DFT results

## monoclinic HfO2 (P2_1/c, monoclinic), In_{Hf}, charge +1, spin 1, about C1 symmetry, nucleus: O with 2 Hf at 2.07 to 2.10 Å, 1 O at 2.32 Å and 1 In at 2.50 Å, 2.98 Å from the atom with the most spin
PBEsol on HSE06 geometries results
remark: a lower, rearranged state exists
a_iso(¹⁷O): -13.4 MHz
oxygen-17 anisotropic hyperfine constant b, defined by A∥ = a + 2b: -36.0 MHz
nuclear quadrupole coupling constant of ¹⁷O: -8.11 MHz
∫(ρ↑ − ρ↓) dV over the atom's Voronoi cell: 0.508 electrons

## Ti2AlN (P63/mmc), Co migration by the vacancy mechanism, on Al's site, paired with a vacancy of Al
RPBE on r2SCAN geometries results
remark: not checked against measurements; activation energies built on it missed their lab check
migration barrier within the (001) plane: 0.75 eV
maximum saddle-point energy of the dopant-moving jumps, with the lowest dopant–vacancy pair as zero: 0.62 eV

## initially bare W(110), after adsorbing 1.2 H per nm², reaction 1/2 H2(g) → H(surface), 0.85 nm² cell
RPBE//r2SCAN+rVV10 results
remark: r2SCAN+rVV10 missed its lab check
average ΔE of reaction over the coverage range from zero to the present coverage: -0.60 eV

## SiH2Cl2 + (CH3)2NNH2 → SiH2ClNHN(CH3)2 + HCl TS (protolysis, gas phase), singlet path
ωB97X-D3(BJ) results
length of the breaking Si–Cl bond: 3.04 Å
Mayer bond order for the Si-Cl bond being cleaved: 0.20
length of the breaking H–N bond: 1.16 Å
Mayer bond order for the H-N bond being cleaved: 0.59
d(Si–N) of the forming bond: 1.82 Å
Mayer's bond order for the nascent silicon-nitrogen bond: 0.89

## β-Si3N4, Ga_{Si}, in its lowest form at each charge
HSE06 hybrid DFT results
remark: not checked against measurements
(0/-) acceptor level above the valence band: 0.64 eV
rate of change with pressure of ET − EV for the (0/-1) level: -1 meV/GPa
pressure coefficient of the energy separation from the (0/-1) level up to the CBM: 15 meV/GPa

## S at the 70° (10 -6 -4 1)/(8 -6 -2 -9) asymmetric GB in hcp Ru, lowest arrangement found, 3.97 solute atoms per nm²
r2SCAN + Landauer transport results
remark: this method missed its lab check on pure metals' clean boundaries; the solute changed the boundary's structure; a lower structure may exist
solute-induced increase in specific grain boundary resistance: 0.090 fΩ m²
RA product: 0.849 fΩ m²
average electron reflection coefficient, incident from the (10 -6 -4 1) grain: 54.5 %
average electron reflection coefficient, incident from the (8 -6 -2 -9) grain: 60.0 %
specific Landauer conductance (per unit area): 0.6744 ×10¹⁵ S/m²

## amorphous Al2O3 slab with a coverage of 7.2 OH nm⁻², holding the O-Ru(PhEt)(Et-chd·H)* complex from addition of Ru(PhEt)(Et-chd) to O-H*, reaction Ru(PhEt)(Et-chd·H)* + H2 → RuH(PhEt)(Et-chd·H)* + H* (with that H on an atom that held the fragment), 1.11 nm² cell, gas at 10 Pa
transition-state theory on HSE06-D3(BJ)//r2SCAN+rVV10 results
remark: not checked against measurements; a by-product's leaving isn't counted; a lower path may exist; a product has no bond to the surface, and might desorb; one patch of a glass that a learned potential made; other bonds change too; the adsorbed and transition states count from slightly different forms of the surface; the product can fall back, so it assumes a further step that takes 1 s; the reference surface relaxed to a lower form; the slab has a lower form; the surface rearranged as it relaxed; with estimated vibrations
log₁₀ of the net reaction rate per surface site (s⁻¹) at 150 °C, side reactions ignored: -4.9
log₁₀ of the net reaction rate per surface site (s⁻¹) at 250 °C, side reactions ignored: -3.2
log₁₀ of the net reaction rate per surface site (s⁻¹) at 350 °C, side reactions ignored: -2.1
log₁₀ of the net reaction rate per surface site (s⁻¹) at 450 °C, side reactions ignored: -1.4

## (101) face of alpha-cristobalite SiO2 carrying 4.9 hydroxyls per square nanometre as single silanols, N atom (in C6H19HfInN3O2; bonded to 2 C, Hf and In) of the adsorbed product of the step In-O-H* + Hf(NMe2)4 → In-O-Hf(NMe2)3* + HNMe2 (earlier: InMe3 binds at O-H and loses Me as CH4, then H2O replaces the grafted group's Me with OH, releasing CH4 (twice)), coverage 0.61 per nm²
PBEsol ΔSCF on r2SCAN+rVV10 geometries results
remark: its lab check passed, but had no case like this; the product may have lower forms
N 1s core ionization energy (relative to the vacuum level of the surface with no adsorbate, calibrated using one experimental peak): 404.58 eV

## MoF2 on Si-terminated Mo5Si3(110)
rev-vdW-DF2 results
shortest Mo–Si bond length between adsorbate and surface: 2.43 Å
shortest bond from adsorbate Mo to surface Mo: 2.89 Å
shortest F–Mo bond length between adsorbate and surface: 2.11 Å
maximum Mo-F bond length within the adsorbate: 2.17 Å

## AlCl on Ni(111), 0.85 nm² cell
r2SCAN+rVV10//rev-vdW-DF2 results
remark: not checked against measurements; lies above a mixture of thinner and denser layers in rev-vdW-DF2
coverage-averaged adsorption energy at 2.4/nm², per adsorbate, negative when stable: -3.35 eV

## added In atom in a-SiOCN (11% H), charge +1, Fermi level at mid-gap, mean over cells' lowest sites
DD-PBE0 on r2SCAN geometries results
remark: not checked against measurements; the glass is a bond-switching model
solution energy (atomic In reference): -1.68 eV

## dielectric stack of HfO2 on nitrided SiO2 on the (001) surface of silicon, O atom (bonded to 2 Si at 1.65 to 1.66 Å with an angle of 142°; 1.7 Å from the defect's centre; 0.1 Å into the amorphous SiO2 from the Si/SiO2 interface at the channel's upper face) at a Si dangling bond (backed by two Si and one O) (charge 0; spin moment 1 μB; 0.4 Å into the Si from the Si/SiO2 interface at the channel's upper face) in a stack
HSE06 ΔSCF results
remark: atoms' shifts narrowly missed their lab check; one small model of the interface; the mean of any spin-split line
ΔBE of O 1s (reference: mean line inside the a-SiO2 on top of the channel, defect absent): -0.93 eV

## Cu (Fm-3m), cleavage through a sheet of Ti on Cu sites in the (111) plane, 4.52 Ti per nm² or 1 per 4 primitive cells of the plane, neutral cell, cut between atomic planes 2.06 Å apart
PBEsol on rescaled r2SCAN geometries results
remark: not checked against measurements; may be of another magnetic state
relaxed W_sep (total for the two surfaces): 3.23 J/m^2

## *CHC(O)O → *CC(O)O + *H over Ir(211)
optB88-vdW//rev-vdW-DF2 results
remark: not checked against measurements
ΔrE for separately adsorbed species: -0.40 eV

## H-elimination step cyclo[C(CHCH)CHCHCHCHCH]* → cyclo[C(CHC)CHCHCHCHCH]* + H* on an Mo(111) slab
r2SCAN+rVV10//rev-vdW-DF2 results
remark: the same calculation in rev-vdW-DF2 missed its lab check
transition-state energy relative to the adsorbed reactant: 0.50 eV

## complexation of aqueous [NbO(OH)3(H2O)2] by HF to form [NbOF(OH)2(H2O)2] with loss of H2O
LC-ωPBE-D3(BJ)/SMD//B3LYP-D4 with no outer waters results
remark: not checked against measurements, and ωB97M-V/SMD's mean absolute error on binding constants is 8.1 log units
decimal logarithm of the equilibrium constant K at 25 °C: 10.3